1. Ba4Sr2Au (space group C2/m, No. 12): r2SCAN (remark: metallic, and in good metals electrons carry most of the heat) bulk over shear modulus 1.92, longitudinal sound speed 2.15 km/s, transverse sound speed 1.19 km/s, mean sound speed 1.33 km/s, Debye temperature 103 K, minimum lattice thermal conductivity 0.17 W/(m K)
2. Al3AsTe3 (space group Cm, No. 8): r²SCAN+rVV10 formation energy -0.53 eV/atom